three-step thermal Ru ALD (Ru(DMBD)(CO)$_{3}$ → O$_{2}$ → CH$_{3}$OH) on Ru(0001), doses: 10 Pa for 2 s then 100 Pa for 10 s then 100 Pa for 10 s, with 5 s purges, dmbd: 2,3-dimethylbutadiene by a mean-field microkinetic model on rev-vdW-DF2 (worse than guessing on published processes) (remark: this model missed its lab check; the model has no sink for the precursor's carbon, so any that stays limits growth; no sign that the precursor is stable; rests on which adsorbates are assumed to crowd each other; the precursor may go on decomposing, so the real window may end far lower; the film may be impure) -> T$_{max}$ of the ALD window (temperature scan from 50 to 400 °C) 400 °C